1. ordered Ge0.5Si2Sn0.5C2 (space group Cm): r2SCAN density of electronic states g(E) within roughly 0.2 eV on either side of the Fermi level 0.073 states/eV per atom